Computed values

compound & symmetry & case & method & theoretical band gap [eV] \\
\hline
scheelite LuNbO4 & #88 & - & DD-RSH-CAM & 6.8 \\
orthorhombic RbKGaF5 & #47 & - & DFT-HSE06 & 8.0 \\
tetragonal LiKPdH2 & #107 & - & MGGAC & 0.0 \\
tetragonal Fe4Ir & #87 & uniaxial strain ∥ [110]: +1% & DFT-HSE06 & 0.0 \\
monoclinic TiWSTe3 & #8 & - & SCAN+rVV10 & 0.0 \\
Cd3Ga3As3SeS2 & Cm & on the lattice of Cd3Ga3Sb3SeS2 & BEEF-vdW & 0.0 \\
monoclinic BeCdSe2 & #8 & - & DFT-HSE06 & 2.5 \\
monoclinic InGa3NAs3 & #6 & - & HSEsol & 0.0 \\